First-principles data

BaScCuSe₃ [P2₁/m], (010) surface plane, 4.0-Å-thick slab by r²SCAN+D3(BJ)+SOC (remark: doubtful: it includes the strain energy of another functional's geometry) => surface energy 0.60 J/m2
Mg4Ag5Bi [P4/mmm], (110) surface, 7.1 Å film by DFT-HSE06 (remark: doubtful: it includes the strain energy of another functional's geometry) => surface energy 0.69 J/m2
YWN₃ [Pmc2₁], (010) surface plane, 11.8-Å-thick slab by DFT-r2SCAN => surface energy 1.06 J/m2
ilmenite-type sodium manganese trichloride, (101̄1) surface plane, 10.8-Å-thick slab by DFT-r2SCAN => surface energy 0.30 J/m2
CoCu [R3̄m], (112̄0) surface plane, 7.4-Å-thick slab by rev-vdW-DF2 (remark: doubtful: it includes the strain energy of another functional's geometry) => surface energy 2.31 J/m2
YH₂Cl [P6/mmm], (112̄0) surface plane, 3.8-Å-thick slab by DFT (LDA) (remark: doubtful: it includes the strain energy of another functional's geometry) => surface energy 0.59 J/m2
GaAlSb₂ [I4̄2d], (110) surface plane, 13.0-Å-thick slab by MS0 (remark: doubtful: it includes the strain energy of another functional's geometry) => surface energy 0.65 J/m2
MgPb₂S₂Se [P3m1], (112̄0) surface plane, 8.1-Å-thick slab by r²SCAN+rVV10 (remark: doubtful: it includes the strain energy of another functional's geometry) => surface energy 0.47 J/m2